Relaxed structures from a DFT study of ZnEt2 adsorbed on GaAs(100)-(2×2), ending in As-S pairs

They can include metastable forms and reference structures, such as a clean host or a free molecule. Learned potentials proposed many of the starting structures, and made any amorphous part.

A slab (As36C4Ga32H14S4Zn), relaxed in r2SCAN+rVV10 with the first 36 atoms held:
91
Lattice="11.2952 0 0 0 11.2952 0 0 0 37" pbc="T T F"
H 3.928 4 5
H 10.191 4.471 5
H 9.575 9.648 5
H 4.544 10.119 5
As 6.583 0.917 6.046
As 1.889 1.906 6.046
As 0.935 6.565 6.046
As 7.536 7.554 6.046
As 3.643 3.648 6.442
As 10.476 4.823 6.442
As 9.291 9.296 6.442
As 4.828 10.471 6.442
Ga 2.82 0.202 7.57
Ga 5.652 2.622 7.57
Ga 0.201 2.829 7.589
Ga 2.623 5.642 7.589
Ga 8.467 5.849 7.57
Ga 0.004 8.27 7.57
Ga 5.848 8.477 7.589
Ga 8.271 11.29 7.589
As 9.883 1.412 8.9
As 7.059 4.236 8.859
As 4.236 7.059 8.9
As 1.412 9.883 8.859
As 4.236 1.412 9.121
As 9.883 7.059 9.121
As 1.412 4.236 9.159
As 7.059 9.883 9.159
Ga 0 0 10.432
Ga 5.648 0 10.432
Ga 2.824 2.824 10.432
Ga 8.471 2.824 10.432
Ga 0 5.648 10.432
Ga 5.648 5.648 10.432
Ga 2.824 8.471 10.432
Ga 8.471 8.471 10.432
As 1.457 1.359 11.847
As 7.016 1.461 11.845
As 4.3 4.178 11.844
As 9.819 4.292 11.838
As 7.101 7.01 11.844
As 1.371 7.111 11.845
As 9.949 9.827 11.844
As 4.17 9.941 11.845
Ga 8.494 -0.001 13.091
Ga 11.271 2.824 13.086
Ga 2.848 5.648 13.091
Ga 5.623 8.472 13.091
Ga 5.663 2.831 13.422
Ga 8.457 5.635 13.414
Ga 0.019 8.483 13.423
Ga 2.809 11.282 13.43
As 9.88 1.418 14.43
As 1.405 4.239 14.396
As 4.237 7.059 14.435
As 7.059 9.882 14.401
As 4.238 1.409 14.913
As 7.062 4.234 14.928
As 9.884 7.057 14.892
As 1.415 9.881 14.949
Ga 2.59 2.939 16.048
Ga 11.18 0.234 16.074
Ga 8.571 2.591 16.081
Ga 0.232 5.546 16.056
Ga 5.54 5.865 16.075
Ga 2.943 8.238 16.093
Ga 8.254 8.58 16.05
Ga 5.881 11.174 16.067
S 10.427 3.699 17.228
S 3.688 4.771 17.216
S 4.794 9.333 17.242
S 9.338 10.423 17.217
As 7.69 0.774 17.588
As 0.79 2.046 17.579
As 2.036 6.414 17.588
As 6.462 7.67 17.571
H 10.058 7.493 18.042
H 6.62 4.035 18.063
Zn 8.464 5.645 18.838
C 7.106 4.264 19.02
C 9.843 7.006 19.002
H 7.651 3.353 19.3
H 10.758 6.462 19.269
H 5.485 5.495 19.817
H 8.62 8.624 19.82
C 6.052 4.599 20.08
C 9.522 8.059 20.068
H 5.328 3.788 20.206
H 10.333 8.785 20.181
H 9.359 7.6 21.046
H 6.509 4.78 21.055

A slab (As36C4Ga32H14S4Zn), relaxed in r2SCAN+rVV10 with the first 36 atoms held:
91
Lattice="11.2952 0 0 0 11.2952 0 0 0 37" pbc="T T F"
H 3.928 4 5
H 10.191 4.471 5
H 9.575 9.648 5
H 4.544 10.119 5
As 6.583 0.917 6.046
As 1.889 1.906 6.046
As 0.935 6.565 6.046
As 7.536 7.554 6.046
As 3.643 3.648 6.442
As 10.476 4.823 6.442
As 9.291 9.296 6.442
As 4.828 10.471 6.442
Ga 2.82 0.202 7.57
Ga 5.652 2.622 7.57
Ga 0.201 2.829 7.589
Ga 2.623 5.642 7.589
Ga 8.467 5.849 7.57
Ga 0.004 8.27 7.57
Ga 5.848 8.477 7.589
Ga 8.271 11.29 7.589
As 9.883 1.412 8.9
As 7.059 4.236 8.859
As 4.236 7.059 8.9
As 1.412 9.883 8.859
As 4.236 1.412 9.121
As 9.883 7.059 9.121
As 1.412 4.236 9.159
As 7.059 9.883 9.159
Ga 0 0 10.432
Ga 5.648 0 10.432
Ga 2.824 2.824 10.432
Ga 8.471 2.824 10.432
Ga 0 5.648 10.432
Ga 5.648 5.648 10.432
Ga 2.824 8.471 10.432
Ga 8.471 8.471 10.432
As 1.456 1.361 11.845
As 7.015 1.465 11.846
As 4.301 4.179 11.845
As 9.818 4.292 11.843
As 7.1 7.008 11.846
As 1.37 7.111 11.843
As 9.947 9.826 11.839
As 4.173 9.94 11.844
Ga 11.273 2.824 13.089
Ga 2.849 5.65 13.09
Ga 5.622 8.469 13.094
Ga 8.492 11.292 13.085
Ga 5.663 2.836 13.429
Ga 8.454 5.636 13.422
Ga 0.016 8.483 13.416
Ga 2.81 11.284 13.422
As 9.883 1.406 14.425
As 1.411 4.24 14.395
As 4.229 7.063 14.44
As 7.064 9.878 14.399
As 4.237 1.411 14.909
As 7.058 4.237 14.947
As 9.884 7.061 14.893
As 1.411 9.884 14.931
Ga 11.193 0.234 16.074
Ga 8.584 2.587 16.073
Ga 2.593 2.942 16.052
Ga 0.221 5.538 16.051
Ga 5.529 5.879 16.089
Ga 2.931 8.255 16.089
Ga 8.24 8.571 16.057
Ga 5.88 11.176 16.055
S 10.431 3.69 17.211
S 3.684 4.774 17.232
S 4.782 9.346 17.23
S 9.342 10.418 17.23
As 7.683 0.775 17.582
As 0.788 2.052 17.573
As 2.018 6.436 17.578
As 6.437 7.699 17.588
H 9.614 6.526 18.033
H 1.456 10.321 18.113
Zn 11.236 8.367 18.803
C 9.844 7.022 18.984
C 1.287 9.75 19.035
H 8.935 7.573 19.26
H 2.249 9.287 19.277
H 11.077 5.414 19.804
H 11.188 11.175 19.942
C 10.179 5.981 20.057
H 9.37 5.256 20.188
C 0.843 10.684 20.169
H 1.576 0.179 20.358
H 10.354 6.45 21.028
H 0.71 10.139 21.107

A slab (As36C4Ga32H14S4Zn), relaxed in r2SCAN+rVV10 with the first 36 atoms held:
91
Lattice="11.2952 0 0 0 11.2952 0 0 0 37" pbc="T T F"
H 3.928 4 5
H 10.191 4.471 5
H 9.575 9.648 5
H 4.544 10.119 5
As 6.583 0.917 6.046
As 1.889 1.906 6.046
As 0.935 6.565 6.046
As 7.536 7.554 6.046
As 3.643 3.648 6.442
As 10.476 4.823 6.442
As 9.291 9.296 6.442
As 4.828 10.471 6.442
Ga 2.82 0.202 7.57
Ga 5.652 2.622 7.57
Ga 0.201 2.829 7.589
Ga 2.623 5.642 7.589
Ga 8.467 5.849 7.57
Ga 0.004 8.27 7.57
Ga 5.848 8.477 7.589
Ga 8.271 11.29 7.589
As 9.883 1.412 8.9
As 7.059 4.236 8.859
As 4.236 7.059 8.9
As 1.412 9.883 8.859
As 4.236 1.412 9.121
As 9.883 7.059 9.121
As 1.412 4.236 9.159
As 7.059 9.883 9.159
Ga 0 0 10.432
Ga 5.648 0 10.432
Ga 2.824 2.824 10.432
Ga 8.471 2.824 10.432
Ga 0 5.648 10.432
Ga 5.648 5.648 10.432
Ga 2.824 8.471 10.432
Ga 8.471 8.471 10.432
As 1.456 1.359 11.845
As 7.015 1.463 11.846
As 4.299 4.18 11.843
As 9.818 4.293 11.841
As 7.102 7.008 11.842
As 1.369 7.112 11.846
As 9.947 9.828 11.843
As 4.17 9.94 11.846
Ga 11.272 2.823 13.084
Ga 2.849 5.65 13.091
Ga 5.625 8.47 13.089
Ga 8.493 11.294 13.092
Ga 5.661 2.837 13.422
Ga 8.455 5.637 13.418
Ga 0.014 8.485 13.422
Ga 2.807 11.285 13.428
As 9.882 1.416 14.429
As 1.407 4.237 14.395
As 4.244 7.055 14.434
As 7.064 9.875 14.4
As 4.233 1.415 14.908
As 7.059 4.237 14.933
As 9.882 7.06 14.897
As 1.408 9.886 14.945
Ga 0.232 5.546 16.05
Ga 5.876 11.179 16.049
Ga 11.178 0.236 16.081
Ga 8.572 2.592 16.076
Ga 2.588 2.942 16.054
Ga 5.539 5.867 16.091
Ga 2.939 8.243 16.074
Ga 8.252 8.582 16.065
S 10.422 3.706 17.233
S 3.683 4.777 17.227
S 4.774 9.354 17.223
S 9.332 10.429 17.228
As 7.678 0.776 17.575
As 0.785 2.053 17.586
As 2.036 6.426 17.573
As 6.439 7.694 17.582
H 6.934 3.698 18.12
H 10.394 7.178 18.092
Zn 8.408 5.697 18.784
C 7.084 4.296 19.028
C 9.803 7.033 19.005
H 6.113 4.75 19.247
H 9.344 8.004 19.218
H 8.491 2.919 19.992
H 11.194 5.644 19.973
C 7.53 3.4 20.192
C 10.708 6.604 20.168
H 6.808 2.602 20.395
H 0.208 7.332 20.358
H 7.641 3.973 21.117
H 10.143 6.498 21.098

A slab (As36C4Ga32H14S4Zn), relaxed in r2SCAN+rVV10 with the first 36 atoms held:
91
Lattice="11.2952 0 0 0 11.2952 0 0 0 37" pbc="T T F"
H 3.928 4 5
H 10.191 4.471 5
H 9.575 9.648 5
H 4.544 10.119 5
As 6.583 0.917 6.046
As 1.889 1.906 6.046
As 0.935 6.565 6.046
As 7.536 7.554 6.046
As 3.643 3.648 6.442
As 10.476 4.823 6.442
As 9.291 9.296 6.442
As 4.828 10.471 6.442
Ga 2.82 0.202 7.57
Ga 5.652 2.622 7.57
Ga 0.201 2.829 7.589
Ga 2.623 5.642 7.589
Ga 8.467 5.849 7.57
Ga 0.004 8.27 7.57
Ga 5.848 8.477 7.589
Ga 8.271 11.29 7.589
As 9.883 1.412 8.9
As 7.059 4.236 8.859
As 4.236 7.059 8.9
As 1.412 9.883 8.859
As 4.236 1.412 9.121
As 9.883 7.059 9.121
As 1.412 4.236 9.159
As 7.059 9.883 9.159
Ga 0 0 10.432
Ga 5.648 0 10.432
Ga 2.824 2.824 10.432
Ga 8.471 2.824 10.432
Ga 0 5.648 10.432
Ga 5.648 5.648 10.432
Ga 2.824 8.471 10.432
Ga 8.471 8.471 10.432
As 1.457 1.359 11.847
As 7.013 1.464 11.843
As 4.3 4.178 11.843
As 9.819 4.293 11.843
As 7.102 7.008 11.846
As 1.369 7.112 11.843
As 9.949 9.828 11.841
As 4.17 9.942 11.845
Ga 8.493 0.002 13.083
Ga 11.274 2.825 13.087
Ga 2.846 5.647 13.087
Ga 5.623 8.471 13.09
Ga 5.657 2.829 13.426
Ga 8.455 5.635 13.423
Ga 0.022 8.49 13.419
Ga 2.808 11.284 13.432
As 9.874 1.419 14.424
As 1.414 4.235 14.398
As 4.23 7.062 14.429
As 7.059 9.887 14.393
As 4.239 1.405 14.921
As 7.052 4.231 14.934
As 9.89 7.067 14.89
As 1.413 9.883 14.949
Ga 0.228 5.548 16.043
Ga 8.248 8.58 16.037
Ga 11.167 0.229 16.067
Ga 8.572 2.596 16.077
Ga 2.609 2.95 16.059
Ga 5.538 5.876 16.067
Ga 2.945 8.243 16.094
Ga 5.885 11.169 16.071
S 10.39 3.744 17.201
S 3.685 4.783 17.235
S 4.822 9.305 17.232
S 9.34 10.423 17.225
As 7.687 0.773 17.591
As 0.745 2.083 17.551
As 2.027 6.428 17.582
As 6.471 7.669 17.564
H 2.44 10.994 17.832
C 2.389 10.992 18.93
H 4.509 0.197 19.19
H 3.439 1.603 19.186
H 2.527 9.944 19.219
C 3.522 0.558 19.501
Zn 0.638 0.266 19.613
H 9.666 1.284 19.953
H 9.194 10.109 20.295
H 3.518 0.56 20.594
C 10.308 0.668 20.593
C 9.525 10.754 21.112
H 10.594 1.319 21.429
H 8.63 11.057 21.665
H 10.126 10.138 21.785

A slab (As36C4Ga32H14S4Zn), relaxed in r2SCAN+rVV10 with the first 36 atoms held:
91
Lattice="11.2952 0 0 0 11.2952 0 0 0 37" pbc="T T F"
H 3.928 4 5
H 10.191 4.471 5
H 9.575 9.648 5
H 4.544 10.119 5
As 6.583 0.917 6.046
As 1.889 1.906 6.046
As 0.935 6.565 6.046
As 7.536 7.554 6.046
As 3.643 3.648 6.442
As 10.476 4.823 6.442
As 9.291 9.296 6.442
As 4.828 10.471 6.442
Ga 2.82 0.202 7.57
Ga 5.652 2.622 7.57
Ga 0.201 2.829 7.589
Ga 2.623 5.642 7.589
Ga 8.467 5.849 7.57
Ga 0.004 8.27 7.57
Ga 5.848 8.477 7.589
Ga 8.271 11.29 7.589
As 9.883 1.412 8.9
As 7.059 4.236 8.859
As 4.236 7.059 8.9
As 1.412 9.883 8.859
As 4.236 1.412 9.121
As 9.883 7.059 9.121
As 1.412 4.236 9.159
As 7.059 9.883 9.159
Ga 0 0 10.432
Ga 5.648 0 10.432
Ga 2.824 2.824 10.432
Ga 8.471 2.824 10.432
Ga 0 5.648 10.432
Ga 5.648 5.648 10.432
Ga 2.824 8.471 10.432
Ga 8.471 8.471 10.432
As 7.051 1.448 11.838
As 4.257 4.198 11.835
As 7.105 7.008 11.844
As 1.379 7.08 11.845
As 4.178 9.933 11.839
As 9.936 9.858 11.842
As 1.453 1.363 11.855
As 9.827 4.286 11.857
Ga 11.278 2.822 13.124
Ga 5.629 8.468 13.092
Ga 8.548 0.051 13.159
Ga 2.791 5.599 13.166
Ga 5.649 2.828 13.321
Ga 8.453 5.64 13.424
Ga 0.024 8.491 13.352
Ga 2.816 11.27 13.414
As 4.222 7.051 14.428
As 7.08 9.891 14.395
As 1.372 4.176 14.547
As 9.941 1.454 14.564
As 4.298 1.409 14.819
As 6.97 4.228 14.844
As 9.896 7.123 14.845
As 1.405 9.839 14.884
Ga 8.259 8.599 16.047
Ga 5.869 11.177 16.03
Ga 8.463 2.667 16.054
Ga 2.694 2.83 16.102
Ga 0.18 5.642 16.085
Ga 5.527 5.868 16.059
Ga 2.937 8.252 16.065
Ga 11.28 0.177 16.153
S 9.667 4.406 17.178
S 4.8 9.333 17.224
S 3.678 4.772 17.253
S 9.332 10.463 17.265
As 7.661 0.811 17.568
As 1.744 1.125 17.606
As 2.035 6.436 17.595
As 6.456 7.678 17.552
H 0.576 3.208 18.523
C 0.804 2.241 18.977
H 11.165 1.713 19.199
Zn 9.613 3.666 19.233
H 2.595 2.916 19.983
C 1.661 2.404 20.221
H 1.911 1.436 20.658
H 8.793 1.069 20.75
H 1.142 2.996 20.981
C 9.203 3.194 21.054
H 8.166 3.505 21.215
H 10.421 1.401 21.332
C 9.379 1.717 21.406
H 9.815 3.827 21.705
H 9.058 1.519 22.432

A slab (As36C4Ga32H14S4Zn), relaxed in r2SCAN+rVV10 with the first 36 atoms held:
91
Lattice="11.2952 0 0 0 11.2952 0 0 0 37" pbc="T T F"
H 3.928 4 5
H 10.191 4.471 5
H 9.575 9.648 5
H 4.544 10.119 5
As 6.583 0.917 6.046
As 1.889 1.906 6.046
As 0.935 6.565 6.046
As 7.536 7.554 6.046
As 3.643 3.648 6.442
As 10.476 4.823 6.442
As 9.291 9.296 6.442
As 4.828 10.471 6.442
Ga 2.82 0.202 7.57
Ga 5.652 2.622 7.57
Ga 0.201 2.829 7.589
Ga 2.623 5.642 7.589
Ga 8.467 5.849 7.57
Ga 0.004 8.27 7.57
Ga 5.848 8.477 7.589
Ga 8.271 11.29 7.589
As 9.883 1.412 8.9
As 7.059 4.236 8.859
As 4.236 7.059 8.9
As 1.412 9.883 8.859
As 4.236 1.412 9.121
As 9.883 7.059 9.121
As 1.412 4.236 9.159
As 7.059 9.883 9.159
Ga 0 0 10.432
Ga 5.648 0 10.432
Ga 2.824 2.824 10.432
Ga 8.471 2.824 10.432
Ga 0 5.648 10.432
Ga 5.648 5.648 10.432
Ga 2.824 8.471 10.432
Ga 8.471 8.471 10.432
As 1.448 1.38 11.839
As 7.014 1.465 11.842
As 9.85 4.282 11.842
As 7.083 7.015 11.84
As 9.945 9.829 11.841
As 4.181 9.91 11.846
As 4.294 4.185 11.853
As 1.366 7.114 11.851
Ga 8.491 0.001 13.086
Ga 0.024 2.858 13.139
Ga 2.839 5.657 13.106
Ga 5.59 8.422 13.14
Ga 5.665 2.831 13.426
Ga 8.458 5.637 13.363
Ga 0.008 8.49 13.422
Ga 2.811 11.29 13.367
As 9.886 1.426 14.42
As 7.043 9.878 14.388
As 1.463 4.262 14.496
As 4.216 7.001 14.53
As 4.221 1.374 14.857
As 7.111 4.246 14.883
As 9.827 7.074 14.861
As 1.399 9.942 14.893
Ga 0.108 5.543 16.035
Ga 5.864 11.192 16.027
Ga 11.18 0.264 16.072
Ga 8.573 2.601 16.055
Ga 2.704 2.924 16.115
Ga 5.571 5.756 16.129
Ga 2.92 8.355 16.051
Ga 8.209 8.588 16.051
S 10.428 3.692 17.242
S 4.779 9.342 17.239
S 9.299 10.456 17.215
S 4.281 4.186 17.321
As 1.609 6.844 17.505
As 7.647 0.807 17.555
As 0.808 2.058 17.583
As 6.422 7.675 17.587
H 0.07 8.822 17.833
H 9.916 6.839 18.402
C 0.417 8.053 18.525
Zn 3.324 5.719 18.824
C 10.544 7.319 19.159
H 1.045 8.539 19.275
H 9.913 8.017 19.715
H 10.88 6.539 19.845
H 6.173 5.496 20.049
C 4.125 6.023 20.58
H 5.248 4.154 20.703
H 4.309 7.097 20.682
C 5.414 5.23 20.79
H 3.383 5.767 21.344
H 5.851 5.415 21.777

The free adsorbate (C4H10Zn), relaxed in r2SCAN+rVV10:
15
C4H10Zn
Zn 0.377 -0.38 -0.548
C -2.13 -1.472 0.475
C -0.995 -1.737 -0.523
H -2.884 -2.264 0.456
H -1.761 -1.407 1.501
H -2.647 -0.533 0.263
H -1.404 -1.833 -1.535
H -0.524 -2.701 -0.305
C 1.482 2.125 0.464
C 1.731 0.995 -0.543
H 1.435 1.753 1.49
H 2.273 2.881 0.434
H 0.539 2.642 0.27
H 1.808 1.407 -1.555
H 2.7 0.524 -0.344
